compound & case & method & remark & mean electronic dielectric constant \\
\hline
tetragonal (P42/nmc) ZrO2 with Mg on 6.25% of the cation sites and Nb on 12.5% of the cation sites & stress-free, one quasi-random Zr26Nb4Mg2O64 cell & r²SCAN+rVV10 & not checked against measurements & 5.16 \\